Computed values

When the reaction SiH2I2 → SiHI* + H* + I* (in which further bonds part too) on clean W(110) surface (1.13 nm² cell, gas at 10 Pa) is calculated with transition-state theory on r²SCAN+rVV10 (remark: this method missed its lab check on sticking probabilities; a lower, reacted state exists; an upper limit; no saddle was found), the log10 of the reactive uptake coefficient at 250 °C is 0.0.